First-principles data

crystal, system, theory, remark, result
wurtzite GaN with Li on 12.5% of the cation sites and Zr on 25% of the cation sites, "stress-free, one quasi-random Ga30Zr12Li6N48 cell, single domain", DFT-PBEsol, not checked against measurements, elastic constant C11 238 GPa; elastic constant C12 116 GPa; elastic constant C13 101 GPa; elastic constant C33 159 GPa; elastic constant C44 69 GPa
"magnesium- and titanium-codoped wurtzite GaN, with 12.5% and 12.5% of cation sites occupied, respectively", "zero stress, single Ga36Mg6Ti6N48 SQS, monodomain state", DFT-HSE06, not checked against measurements, elastic constant C11 320 GPa; elastic constant C12 132 GPa; elastic constant C13 106 GPa; elastic constant C33 311 GPa; elastic constant C44 88 GPa
Ti-doped polar orthorhombic Hf0.5Zr0.5O2 (Pca2₁) with Ti on 12.5% of cation sites, "(001) thin film under 0% epitaxial strain, equal biaxial, one Hf14Zr14Ti4O64 SQS supercell, single-domain, Cartesian 1 along the longest lattice vector of the polar cell, 3 along +P with fluorite as the zero of polarization", DFT (LDA), not checked against measurements, elastic constant C11 376 GPa; elastic constant C22 397 GPa; elastic constant C33 378 GPa; elastic constant C23 128 GPa; elastic constant C13 108 GPa; elastic constant C12 148 GPa
"HfO2:Gd (Pca2₁, 12.5% cation-site substitution, 3.12% of O sites vacant for charge balance)", "(111) thin film under +2% epitaxial strain, equal biaxial, one Hf28Gd4O62 SQS supercell, single-domain, Cartesian 1 along the longest lattice vector of the polar cell, 3 along +P with fluorite as the zero of polarization", DFT-PBEsol, not checked against measurements, elastic constant C11 245 GPa; elastic constant C22 345 GPa; elastic constant C33 352 GPa; elastic constant C23 112 GPa; elastic constant C13 75 GPa; elastic constant C12 100 GPa
"Gd,Ta-codoped polar orthorhombic ZrO2 (Pca2₁) with 12.5% Gd and 12.5% Ta on the cation sites", "cell and ions relaxed to zero stress, single Zr24Gd4Ta4O64 SQS cell, single-domain state, 1 along the long axis, 3 along P measured from the fluorite phase", DFT-PBEsol, not checked against measurements, elastic constant C11 323 GPa; elastic constant C22 357 GPa; elastic constant C33 335 GPa; elastic constant C23 120 GPa; elastic constant C13 100 GPa; elastic constant C12 132 GPa
"Hf0.5Zr0.5O2:Sc (Pca2₁, 6.25% cation-site substitution, 1.56% of O sites vacant for charge balance)", "cell and ions relaxed to zero stress, single Hf15Zr15Sc2O63 SQS cell, single-domain state, 1 along the long axis, 3 along P measured from the fluorite phase", DFT-PBEsol, not checked against measurements, elastic constant C11 365 GPa; elastic constant C22 377 GPa; elastic constant C33 376 GPa; elastic constant C23 128 GPa; elastic constant C13 115 GPa; elastic constant C12 147 GPa
wurtzite GaN with Ca on 4.17% of the cation sites and Nb on 2.08% of the cation sites, "stress-free, one quasi-random Ga45Ca2NbN48 cell, single domain", DFT-HSE06, not checked against measurements, elastic constant C11 337 GPa; elastic constant C12 130 GPa; elastic constant C13 102 GPa; elastic constant C33 355 GPa; elastic constant C44 91 GPa
wurtzite Zn0.67Mg0.33O with Zr on 4.17% of the cation sites and compensating vacancies on 4.17% of the cation sites, "stress-free, one quasi-random Zn28Mg16Zr2O48 cell, single domain", DFT-r2SCAN, not checked against measurements, elastic constant C11 184 GPa; elastic constant C12 110 GPa; elastic constant C13 95 GPa; elastic constant C33 129 GPa; elastic constant C44 45 GPa
w-GaN:Sc with Sc at 41.7% of cation sites, "(0001) thin film under +3% biaxial strain, one quasirandom Ga28Sc20N48 supercell, monodomain state", DFT-PBEsol, not checked against measurements, elastic constant C11 244 GPa; elastic constant C12 125 GPa; elastic constant C13 115 GPa; elastic constant C33 127 GPa; elastic constant C44 88 GPa
wurtzite AlN with Lu on 16.7% of the cation sites, "(0001) film at +3% biaxial strain, one quasi-random Al40Lu8N48 cell, single domain", r²SCAN+rVV10, not checked against measurements, elastic constant C11 297 GPa; elastic constant C12 111 GPa; elastic constant C13 114 GPa; elastic constant C33 228 GPa; elastic constant C44 118 GPa
w-AlN:In with In at 25% of cation sites, "zero stress, single Al36In12N48 SQS, monodomain state", DFT-r2SCAN, not checked against measurements, elastic constant C11 345 GPa; elastic constant C12 130 GPa; elastic constant C13 103 GPa; elastic constant C33 344 GPa; elastic constant C44 97 GPa
w-Al0.75Sc0.25N:Ga with Ga at 8.33% of cation sites, "(0001) thin film under 0% biaxial strain, one quasirandom Al32Sc12Ga4N48 supercell, monodomain state", DFT (LDA), not checked against measurements, elastic constant C11 324 GPa; elastic constant C12 154 GPa; elastic constant C13 135 GPa; elastic constant C33 239 GPa; elastic constant C44 99 GPa
"polar o-ZrO2 (Pca21) with 12.5% Y on the cation sublattice, 3.12% compensating vacancies on the O sublattice and sequential dopant filling of neighboring cation planes normal to the a axis", "zero stress, Zr28Y4O62 supercell, single domain, axis 1 ∥ long axis, axis 3 ∥ P (fluorite reference)", DFT-PBEsol, not checked against measurements; the polar phase is strongly distorted, elastic constant C11 322 GPa; elastic constant C22 384 GPa; elastic constant C33 369 GPa; elastic constant C23 124 GPa; elastic constant C13 103 GPa; elastic constant C12 121 GPa
"strontium- and zirconium-codoped wurtzite GaN, with 12.5% and 12.5% of cation sites occupied, respectively", "zero stress, single Ga36Sr6Zr6N48 SQS, monodomain state", r²SCAN+rVV10, not checked against measurements, elastic constant C11 247 GPa; elastic constant C12 121 GPa; elastic constant C13 105 GPa; elastic constant C33 253 GPa; elastic constant C44 63 GPa
polar orthorhombic (Pca21) ZrO2 with Ba on 6.25% of the cation sites and compensating vacancies on 3.12% of the O sites, "(001) film at -2% biaxial strain, one quasi-random Zr30Ba2O62 cell, single domain, axis 1 the long one and 3 along the polarization as counted from fluorite", DFT-r2SCAN, not checked against measurements, elastic constant C11 381 GPa; elastic constant C22 315 GPa; elastic constant C33 348 GPa; elastic constant C23 121 GPa; elastic constant C13 117 GPa; elastic constant C12 158 GPa
wurtzite Zn0.67Mg0.33O with Se on 8.33% of the anion sites, "stress-free, one quasi-random Zn32Mg16O44Se4 cell, single domain", DFT-PBEsol, not checked against measurements, elastic constant C11 180 GPa; elastic constant C12 103 GPa; elastic constant C13 92 GPa; elastic constant C33 181 GPa; elastic constant C44 38 GPa
"ZrO2:(Ta,N) in the polar Pca2₁ phase, 6.25% cation-site Ta and 3.12% anion-site N", "cell and ions relaxed to zero stress, single Zr30Ta2O62N2 SQS cell, single-domain state, 1 along the long axis, 3 along P measured from the fluorite phase", DFT-HSE06, not checked against measurements, elastic constant C11 345 GPa; elastic constant C22 406 GPa; elastic constant C33 405 GPa; elastic constant C23 132 GPa; elastic constant C13 97 GPa; elastic constant C12 129 GPa
wurtzite GaN with compensating vacancies on 4.17% of the cation sites and compensating vacancies on 4.17% of the N sites, "stress-free, Ga46N46 cell, single domain", DFT (LDA), -, elastic constant C11 312 GPa; elastic constant C12 118 GPa; elastic constant C13 84 GPa; elastic constant C33 332 GPa; elastic constant C44 76 GPa
Ti-doped polar orthorhombic HfO2 (Pca2₁) with Ti on 6.25% of cation sites, "(001) thin film under -2% epitaxial strain, equal biaxial, one Hf30Ti2O64 SQS supercell, single-domain, Cartesian 1 along the longest lattice vector of the polar cell, 3 along +P with fluorite as the zero of polarization", r²SCAN+rVV10, not checked against measurements, elastic constant C11 478 GPa; elastic constant C22 425 GPa; elastic constant C33 437 GPa; elastic constant C23 155 GPa; elastic constant C13 143 GPa; elastic constant C12 204 GPa
"zinc- and silicon-codoped wurtzite AlN, with 4.17% and 4.17% of cation sites occupied, respectively", "zero stress, single Al44Zn2Si2N48 SQS, monodomain state", DFT-HSE06, not checked against measurements, elastic constant C11 402 GPa; elastic constant C12 140 GPa; elastic constant C13 109 GPa; elastic constant C33 383 GPa; elastic constant C44 120 GPa
polar orthorhombic (Pca21) HfO2 with Ba on 6.25% of the cation sites and compensating vacancies on 3.12% of the O sites, "(001) film at 0% biaxial strain, one quasi-random Hf30Ba2O62 cell, single domain, axis 1 the long one and 3 along the polarization as counted from fluorite", DFT-r2SCAN, not checked against measurements, elastic constant C11 338 GPa; elastic constant C22 337 GPa; elastic constant C33 352 GPa; elastic constant C23 110 GPa; elastic constant C13 96 GPa; elastic constant C12 119 GPa
w-AlN:Sc with Sc at 25% of cation sites, "(0001) thin film under -2% biaxial strain, one quasirandom Al36Sc12N48 supercell, monodomain state", DFT-r2SCAN, not checked against measurements, elastic constant C11 355 GPa; elastic constant C12 165 GPa; elastic constant C13 131 GPa; elastic constant C33 303 GPa; elastic constant C44 94 GPa
"zinc- and tantalum-codoped wurtzite GaN, with 4.17% and 2.08% of cation sites occupied, respectively", "zero stress, single Ga45Zn2TaN48 SQS, monodomain state", DFT-PBEsol, not checked against measurements, elastic constant C11 333 GPa; elastic constant C12 128 GPa; elastic constant C13 95 GPa; elastic constant C33 364 GPa; elastic constant C44 87 GPa
polar orthorhombic (Pca21) ZrO2 with Ga on 6.25% of the cation sites and F on 3.12% of the anion sites, "stress-free, one quasi-random Zr30Ga2O62F2 cell, single domain, axis 1 the long one and 3 along the polarization as counted from fluorite", DFT-r2SCAN, not checked against measurements, elastic constant C11 302 GPa; elastic constant C22 370 GPa; elastic constant C33 382 GPa; elastic constant C23 126 GPa; elastic constant C13 91 GPa; elastic constant C12 111 GPa
"magnesium- and silicon-codoped wurtzite GaN, with 16.7% and 16.7% of cation sites occupied, respectively", "zero stress, single Ga32Mg8Si8N48 SQS, monodomain state", DFT (LDA), not checked against measurements, elastic constant C11 343 GPa; elastic constant C12 133 GPa; elastic constant C13 102 GPa; elastic constant C33 362 GPa; elastic constant C44 92 GPa
"polar orthorhombic (Pca21) HfO2 with Al on 12.5% of the cation sites and compensating vacancies on 3.12% of the O sites, with the dopants clustered on neighbouring sites", "stress-free, Hf28Al4O62 cell, single domain, axis 1 the long one and 3 along the polarization as counted from fluorite", r²SCAN+rVV10, not checked against measurements, elastic constant C11 323 GPa; elastic constant C22 377 GPa; elastic constant C33 373 GPa; elastic constant C23 126 GPa; elastic constant C13 93 GPa; elastic constant C12 132 GPa
"magnesium- and hafnium-codoped wurtzite AlN, with 12.5% and 12.5% of cation sites occupied, respectively", "zero stress, single Al36Mg6Hf6N48 SQS, monodomain state", DFT-HSE06, not checked against measurements, elastic constant C11 335 GPa; elastic constant C12 143 GPa; elastic constant C13 122 GPa; elastic constant C33 242 GPa; elastic constant C44 108 GPa
"Al,Ta-codoped polar orthorhombic HfO2 (Pca2₁) with 3.12% Al and 3.12% Ta on the cation sites", "cell and ions relaxed to zero stress, single Hf30AlTaO64 SQS cell, single-domain state, 1 along the long axis, 3 along P measured from the fluorite phase", DFT-r2SCAN, not checked against measurements, elastic constant C11 352 GPa; elastic constant C22 408 GPa; elastic constant C33 408 GPa; elastic constant C23 131 GPa; elastic constant C13 99 GPa; elastic constant C12 132 GPa
Ce-doped polar orthorhombic ZrO2 (Pca2₁) with Ce on 6.25% of cation sites, "(001) thin film under +3% epitaxial strain, equal biaxial, one Zr30Ce2O64 SQS supercell, single-domain, Cartesian 1 along the longest lattice vector of the polar cell, 3 along +P with fluorite as the zero of polarization", DFT-PBEsol, not checked against measurements, elastic constant C11 154 GPa; elastic constant C22 319 GPa; elastic constant C33 309 GPa; elastic constant C23 99 GPa; elastic constant C13 49 GPa; elastic constant C12 31 GPa
"Hf0.5Zr0.5O2:Ga (Pca2₁, 6.25% cation-site substitution, 1.56% of O sites vacant for charge balance)", "(001) thin film under -2% epitaxial strain, equal biaxial, one Hf15Zr15Ga2O63 SQS supercell, single-domain, Cartesian 1 along the longest lattice vector of the polar cell, 3 along +P with fluorite as the zero of polarization", DFT-r2SCAN, not checked against measurements, elastic constant C11 400 GPa; elastic constant C22 407 GPa; elastic constant C33 426 GPa; elastic constant C23 152 GPa; elastic constant C13 119 GPa; elastic constant C12 182 GPa
w-Al0.75Sc0.25N:Y with Y at 8.33% of cation sites, "(0001) thin film under -1% biaxial strain, one quasirandom Al32Sc12Y4N48 supercell, monodomain state", DFT-PBEsol, not checked against measurements, elastic constant C11 284 GPa; elastic constant C12 153 GPa; elastic constant C13 128 GPa; elastic constant C33 220 GPa; elastic constant C44 83 GPa
O-deficient orthorhombic Pca2_1 Hf0.5Zr0.5O2 with uncompensated vacancies on 1.56% of the O sites, "(001) thin film under -2% epitaxial strain, equal biaxial, one Hf16Zr16O63 SQS supercell, single-domain, Cartesian 1 along the longest lattice vector of the polar cell, 3 along +P with fluorite as the zero of polarization", DFT-PBEsol, not checked against measurements, elastic constant C11 439 GPa; elastic constant C22 387 GPa; elastic constant C33 392 GPa; elastic constant C23 144 GPa; elastic constant C13 141 GPa; elastic constant C12 197 GPa